## trigonal Sb4SiTe7 (P-3m1)
r2SCAN + SOC results
remark: The undoped crystal's own electrons and holes change the coefficient by 10 μV/K or more up to 10¹⁸ per cm³ at 300 K, up to 10¹⁹ at 600 K and up to 10²⁰ at 900 K, and the second set's often at heavier doping and lower temperature too. Those values hang on the gap, and on giving electrons and holes the same relaxation time. r2SCAN usually makes a gap too narrow. HSE06 gives these bands a gap of 0.08 eV
Seebeck coefficient Sa of the undoped material at 300 K: 45 μV/K
Seebeck coefficient Sa of the undoped material at 600 K: 58 μV/K
Seebeck coefficient Sa of the undoped material at 900 K: 37 μV/K
intrinsic Scc(600 K): 246 μV/K

## β-HfNBr
r2SCAN + SOC results
Seebeck coefficient Sa of the undoped material at 900 K: -641 μV/K
intrinsic Scc(900 K): 1228 μV/K

## orthorhombic GeSeS (Pmm2)
r2SCAN + SOC results
remark: The undoped crystal's own electrons and holes change the coefficient by 10 μV/K or more up to 10¹⁹ per cm³ at 600 K and up to 10²⁰ at 900 K, and the second set's often at heavier doping and lower temperature too. Those values, of which some even have their sign reversed, hang on the gap, and on giving electrons and holes the same relaxation time. r2SCAN usually makes a gap too narrow. HSE06 gives these bands a gap of 0.92 eV
Seebeck coefficient Sa of the undoped material at 300 K: 0 μV/K

## hexagonal GaS (P-6m2)
r2SCAN + SOC results
Seebeck coefficient Sa of the undoped material at 900 K: -814 μV/K
intrinsic Scc(900 K): 836 μV/K